TlInF₆ [R3̄, rhombohedral]
functional: DFT-PBEsol
elastic constant C33: 55.07 GPa
elastic constant C44: 31.92 GPa
Poisson's ratio (Hill average): 0.150
longitudinal speed of sound in a polycrystal: 2.590 km/s
transverse speed of sound in a polycrystal: 1.662 km/s
elastic Debye temperature: 219.0 K

Ta₄FeP [P4/mcc, tetragonal], +2.4% biaxial strain in (001), no Poisson relaxation
functional: SCAN
density of states within about 0.4 eV of the Fermi level: 0.780 states/eV per atom

body-centered cubic metallic silver
functional: DFT-PBEsol
computed band gap: 0.0 eV
experiment: Ag (phase not stated): band gap = 0 eV (a metal, no gap)

ZnAsP [I2₁2₁2₁, orthorhombic]
functional: DFT-PBEsol
mean electron mass: 0.21 electron masses